Calculated properties

PBE0-D3(BJ)//ωB97X-D3(BJ) gives the gas-phase dissociative electron attachment e⁻ + WCl5(OEt) → WCl4(OEt) + Cl⁻ (remark: not checked against measurements) a reaction threshold energy from thermochemistry at 0 K of -1.15 eV.
ωB97M-V//ωB97X-D3(BJ) predicts that the gas-phase ion-pair formation e⁻ + WO2(OMe)2 → WO2(OMe)⁻ + OCH3⁺ (rearranged) + e⁻ (remark: not checked against measurements; far from the other functionals) has a reaction threshold energy from thermochemistry at 0 K of 9.61 eV.
PBE0-D3(BJ)//ωB97X-D3(BJ) predicts that the gas-phase dissociative electron attachment e⁻ + MoCl2(PMe3) → MoCl(PMe3)⁻ + Cl (remark: not checked against measurements) has a reaction threshold energy from thermochemistry at 0 K of 3.79 eV.
B2GP-PLYP-D3(BJ)//ωB97X-D3(BJ) gives the gas-phase dissociative electron attachment e⁻ + WOCl4(PMe3) → WCl4(PMe3)⁻ + O (remark: not checked against measurements) a reaction threshold energy from thermochemistry at 0 K of 3.91 eV.
CCSD(T)//ωB97X-D3(BJ) predicts that the gas-phase DI channel e⁻ + CF3COF → 2e⁻ + CF3CO⁺ + F (parent molecule: trifluoroacetyl fluoride) has a reaction threshold energy from thermochemistry at 0 K of 13.60 eV.
PBE0-D3(BJ)//ωB97X-D3(BJ) gives the gas-phase dissociative ionization e⁻ + MeOCH2CH2OMe → CH2OMe⁺ + CH2OMe + 2 e⁻ (parent molecule: 1,2-dimethoxyethane) a reaction threshold energy from thermochemistry at 0 K of 10.43 eV.
r²SCAN-D4//ωB97X-D3(BJ) predicts that the gas-phase dissociative ionization e⁻ + SiCl3(dmae) → SiCl2(dmae)⁺ + Cl + 2 e⁻ (dmae: 2-dimethylaminoethoxo) (remark: not checked against measurements) has a reaction threshold energy from thermochemistry at 0 K of 9.35 eV.
r²SCAN-D4//ωB97X-D3(BJ) predicts that the gas-phase dissociative ionization e⁻ + SiH3(dmae) → SiH3⁺ + dmae + 2 e⁻ (dmae: 2-dimethylaminoethoxo) (remark: not checked against measurements) has a reaction threshold energy from thermochemistry at 0 K of 12.52 eV.